1. amorphous In-Ga oxide (In:Ga = 3:1), O atom (bonded to 2 In and 1 Ga at 1.83 to 2.16 Å) (the higher in coupling of 2 such), defect-free, quenched sample 4: r2SCAN meta-GGA (remark: such values missed their lab check; a learned potential made the glass) electric quadrupole coupling constant C_Q of the O-17 nucleus 5.61 MHz, asymmetry parameter η of the electric field gradient tensor 0.64
2. Al7BN8 (Cm), substitutional tantalum on the aluminum site (Ta(Al)), atomically ordered alloy, substitution at the 4b Wyckoff site, 4 neighbouring N atoms, average site–N distance 1.90 Å: r2SCAN meta-GGA nearest-neighbor Ta-N distance (charge state +2) 1.86 Å, Ta dopant offset from the lattice site at q = +2 0.11 Å, nearest-neighbor Ta-N distance (charge state +1) 1.99 Å, Ta dopant offset from the lattice site at q = +1 0.13 Å, nearest-neighbor Ta-N distance (charge state 0) 1.98 Å, Ta dopant offset from the lattice site at q = 0 0.14 Å
3. the aqueous oxidation of the Ge-Si bond of GeH2(SiH3)-SiH3 (a cluster model of SiGe) by HO2⁻, 1 further explicit water, etchant at 1 mol/L, multistep oxidation: PBE0-D3(BJ)/SMD//B3LYP-D4 (remark: this method missed its lab check; with so few waters the separated reactants lie too high, so the etchant seems too reactive) ΔG_RC relative to isolated reactants (T = 25 °C) 26.3 kJ/mol, activation free energy from the separated reactants to the first transition state (Si–O bond formation) at 25 °C 31.0 kJ/mol, Gibbs free energy of the intermediate (bond intact) relative to the separated reactants at 25 °C 0.8 kJ/mol, Gibbs energy of the second transition state relative to the separated reactants (Ge-O forms, Ge-Si breaks and O-O breaks, 25 °C) 25.2 kJ/mol, Gibbs energy ΔG of the post-reactive complex relative to the reactants at infinite separation (25 °C) -400.9 kJ/mol
4. fluorine–bismuth neutral-atom pair in isolation, lowest-energy spin-unrestricted solution found: scalar-relativistic r²SCAN excess of α over β electrons at an interatomic distance of 1.3 Å 2, excess of α over β electrons at an interatomic distance of 1.4 Å 2, excess of α over β electrons at an interatomic distance of 1.5 Å 2, excess of α over β electrons at an interatomic distance of 1.6 Å 2, excess of α over β electrons at an interatomic distance of 1.8 Å 2
5. fluorinated (-111) surface of monoclinic HfO2 with 18.3 F atoms per nm², surface Hf atom (bonded to 5 F and O, and to N of the adsorbate; 0.1 Å below the adsorbate-free surface's top heavy atom) beside intact adsorbed SiMe3(NMe2), adsorbate coverage of 0.76 per nm²: r²SCAN ΔSCF on r²SCAN+rVV10 geometries (remark: its lab check passed, but had no case like this; the surface is metastable, as it has a lower form; a bond of the surface opens; less sure for a transition metal in a compound) Hf 4f7/2 core-level shift with respect to the substrate line 1.17 eV, initial-state contribution to the substrate-referenced hafnium 4f7/2 binding-energy shift 0.71 eV, Hf 4f7/2 core-level shift from the substrate line (final-state part only) 0.46 eV
6. gas-phase reaction AlH2(iPr-amd) → AlH2(CH3) + CH3CH(CH3)NCNCH(CH3)CH3, iPr-amd: N,N'-diisopropylacetamidinate: transition-state theory on ωB97M(2)//PBE0-D3(BJ) with Lindemann falloff (remark: the same calculation in ωB97M-V missed its lab check on main-group rates; the saddle lies below the separated products; a bond opens before this saddle, over an unknown barrier) lg(k_upper / s⁻¹) at 300 °C, 100 Pa of N2 -9.7
7. step in which adsorbed CHC and adsorbed O react to give adsorbed C2 and adsorbed OH on Ru(10-11): harmonic transition-state theory on optB88-vdW//rev-vdW-DF2 (remark: the same calculation in rev-vdW-DF2 missed its lab check on barriers) log10 of the forward rate constant in s⁻¹ at 200 °C, per site at unit coverages -2.4, log10 of the forward rate constant in s⁻¹ at 300 °C, per site at unit coverages 0.3, log10 of the forward rate constant in s⁻¹ at 400 °C, per site at unit coverages 2.2, log10(k_rev/s⁻¹) at 300 °C, per site at unit coverages 8.9
8. c-Si, lattice vacancy (v(Si)), charge -1, spin 1/2, about C2v symmetry, nucleus: Si with 4 Si at 2.36 to 2.40 Å, 2.4 Å from the atom with the most spin, mean of 2 alike: HSE06 hybrid DFT (remark: not the lowest state that a search found; the ground state is unsure; the isotropic part lacks core polarization) ²⁹Si isotropic hyperfine coupling constant -40.4 MHz, silicon-29 dipolar hyperfine coupling constant (A∥ − A_iso)/2 -5.68 MHz
9. gallium-doped tetragonal ZrO2 (space group P42/nmc) with Ga on 6.25% of its cation sites and compensating vacancies on 1.56% of its O sites, coherent with the (111) plane of the polar phase at +3% biaxial strain, in its own most stable orientation, one SQS supercell (Zr30Ga2O63): r²SCAN+rVV10 (remark: the tetragonal cell is distorted, and is tetragonal only on average) mean BEC of Ga 3.30 e, mean BEC of Zr 5.33 e, mean BEC of O -2.64 e
10. a-SiO2, 1.4 free OH per square nanometre, ligand transfer O* + PCl3 → O-PCl2* + Cl*, which hands Cl to a top Si atom (originally bonded to 4 O), 1.45 nm² surface cell: ωB97M-V//r²SCAN+rVV10 (remark: not checked against measurements; one patch of a glass that a learned potential made; the site is in a strained three-membered ring; the surface is metastable, as it has a lower form) forward activation barrier starting from the adsorbed reactant 1.59 eV, apparent activation barrier relative to the separated reactants 1.05 eV, transition-state energy relative to the final state, E_TS − E_FS 2.68 eV, maximum energy climb along the reaction path, from any state to a later one 1.59 eV
11. clean Rh(111), surface Rh atom (bonded to 9 Rh, and to N of the adsorbate; 0.1 Å above the adsorbate-free surface's top heavy atom; one of 4 alike) beside the adsorbed product of the step N2H4 → NH2* + NH2* (N2H4 dissociates at its N-N bond), adsorbate coverage of 1.01 per nm²: r²SCAN on r²SCAN+rVV10 geometries (remark: the product may have lower forms) Bader charge on Rh in the ground state 0.12 e, Bader charge of Rh with the core hole (hole charge included) -0.01 e
12. O-covered Al(100) at a coverage of 0.8 O atoms/nm², starting from the clean surface, reaction H2O(g) → O(surface) + H2(g), 1.27 nm² surface cell: rev-vdW-DF2//r²SCAN+rVV10 (remark: r2SCAN+rVV10 missed its lab check; a rebuilt layer, which a real surface needn't reach) ΔE_r averaged over coverage from 0 to this value -1.77 eV
13. H on O's site in a stack of amorphous HfO2 between W(110) electrodes with 6.2 more O per nm², interface 1, 1.3 Å from the electrode's outermost plane, site bonded to 1 Hf and 2 W, 8.8×10¹³ /cm²: HSE06 hybrid DFT (remark: one site in one model; not checked against measurements) defect formation energy, E_F set by the metal electrode, μ from the total energies of the H2 and O2 molecules 3.58 eV
14. N_O defect in a-In-Ga-Zn-O with a cation ratio of In:Ga:Zn = 5:1:6, Fermi level at E_c, reference states 1/2 N2 and 1/2 O2, first shell of the O site before defect formation: Zn 2.02 Å, In 2.14 Å, Zn 2.24 Å, In 2.36 Å: r2SCAN meta-GGA (remark: a learned potential made the glass; not checked against measurements, and a related check on crystals missed; one site in one model) formation energy in charge state +1 4.47 eV, formation energy in charge state -1 4.37 eV
15. interstitial H near the interfaces of SiO2 on 4H-SiC(0001) and (000-1), 1.1 Å into the amorphous SiO2 from interface 2, the C face, (000-1), of 4H-SiC against SiO2, bonded to 1 O at charge +1, bonded to 1 O at charge -1: TASK (remark: one site in one model; shallow levels aren't counted; probably a metastable form; the H stays a proton, with its electrons on the stack's own atoms; its depth differs with its charge) equilibrium charge state for E_F = E_VBM of 4H-SiC 1 e, defect charge state with the Fermi level at the conduction band edge of 4H-SiC -1 e
16. bare Cu(111), O atom (bonded to H and C) of intact adsorbed ethylene glycol, coverage 1.14 per nm²: PBEsol ΔSCF on r²SCAN+rVV10 geometries (remark: not checked against measurements) core-level O 1s binding-energy shift (relative to O bonded to H and C in gaseous glycol, 1.43 Å from its heavy neighbour, after adding the adsorbate-free surface's work function) -1.82 eV